Simulation summary

1. V2As4O15 in P21, (100) surface: r²SCAN surface energy per unit area 0.5 J/m²
2. Cd3 Mg3 Rh2 in R3m, (10-11) slab: r²SCAN surface energy per unit area 1.0 J/m²
3. Nb7 Ti1 in I4/mmm, (116) slab: r²SCAN surface energy per unit area 2.2 J/m²
4. pyrochlore Bi2Sn2O7 in Fd-3m, (110) surface: r²SCAN (remark: may be polar) surface energy per unit area 1.2 J/m²
5. N4 O3 Si3 Y2 in P2$_1$, (001) slab: r²SCAN surface energy per unit area 1.9 J/m²
6. orthorhombic zinc tin nitride in Pna2$_1$, (100) slab: r²SCAN surface energy per unit area 1.6 J/m²
7. CoNi8 in I4/mmm, (411) surface: r2SCAN+rVV10 surface energy per unit area 2.8 J/m²
8. Cu2 Ge1 S1 Te3 Zn1 in Cm, (021) slab: r2SCAN+rVV10 surface energy per unit area 0.5 J/m²
9. Ca1 O32 Te8 Zn7 in C2, (001) slab: r²SCAN surface energy per unit area 0.9 J/m²
10. As2 Cd1 Ge1 Na1 in P-1, (010) slab: r²SCAN surface energy per unit area 0.3 J/m²
11. Ag2 In2 S5 Zn1 in Cm, (71-2) slab: r2SCAN+rVV10 surface energy per unit area 0.6 J/m²
12. BaZnO2 in Cmcm, (131) surface: r²SCAN surface energy per unit area 0.8 J/m²
13. Se1 Zr2 in P6$_3$/mmc, (0001) slab: r²SCAN surface energy per unit area 1.3 J/m²
14. Ni9 O10 Zn1 in P-1, (120) slab: r2SCAN+U surface energy per unit area 1.1 J/m²
15. Fe1 Mn2 Si1 in F-43m, (100) slab: GGA-PBEsol surface energy per unit area 3.2 J/m²
16. Mg6 Ni1 in P-1, (01-3) slab, spin polarisation off: r²SCAN surface energy per unit area 0.8 J/m²